First-principles data

Calculations on MgBa2 (I4/mmm, no. 139) (lattice parameters set to Ba2Al values) with hybrid DFT (HSE06) yield a computed E_g of 0.00 eV.
With hybrid DFT (HSE06), we obtain for Al3Ti6CN2 (C2/m, no. 12) (lattice parameters set to Hf6Al3CN2 values) a computed E_g of 0.00 eV.
Calculations on 1T-titanium disulfide (P-3m1, no. 164) (+2% strain along the [11-20] axis, no transverse cell relaxation) with HSE06+D3(BJ) yield a computed E_g of 0.43 eV. When unstrained TiS2 (P-3m1) is measured, the band gap is 0.2 eV (approximate, degenerate semiconductor).
Calculations on Ga2SiSe (I-42d) (+1% biaxial strain in the (100) plane, other dimensions held) with hybrid DFT (HSE06) yield a computed E_g of 1.68 eV.
Calculations on WZn2CdAs4 (I-42m, no. 121) (lattice parameters set to MgZn2WAs4 values) with DFT (r2SCAN) yield a computed E_g of 0.00 eV.
With hybrid DFT (HSE06), we obtain for FeSc (Pm-3m, no. 221) a computed E_g of 0.00 eV.
With GW (G0W0 from PBE), we obtain for Al2IClBr4 (P1, no. 1) a computed E_g of 5.09 eV.
Calculations on platinum digermanide (Pnnm, no. 58) (uniaxially strained by +3.6% along [001]) with HSE12 yield a computed E_g of 0.00 eV. When unstrained PtGe2 (Pnnm) is measured, the band gap is 0 eV (metallic, no gap).
With GW (G0W0 from r2SCAN), we obtain for OsSrBaH6 (F-43m, no. 216) a computed E_g of 3.61 eV.
Calculations on Al3GaPAsSb2 (Amm2) with DFT-PBEsol yield a computed E_g of 0.24 eV.
With hybrid DFT (HSE06), we obtain for Fe5SiAs (P4/mmm, no. 123) ((001) plane strained biaxially by -1%) a computed E_g of 0.00 eV.
Calculations on Pb5Sn3Ir4 (P-43m, no. 215) with hybrid DFT (HSE06) yield a computed E_g of 0.00 eV.